DFT results

formula & system & functional & ¹⁴N HFC principal value Aii (lowest in magnitude) [MHz] & intermediate-magnitude principal value of the ¹⁴N hyperfine tensor [MHz] & A(¹⁴N) principal value (largest in magnitude) [MHz] & core-polarization correction to the ¹⁴N Fermi-contact hyperfine coupling [MHz] \\
\hline
beta-Si₃N₄ & carbon-carbon pair (C_Si–C_Si), charge +1, spin 1/2, about Cs symmetry, nucleus: N with 1 C at 1.46 Å and 1 Si at 1.79 Å, with the most spin & HSE06 & -5.18 & -5.79 & 114 & -39.7 \\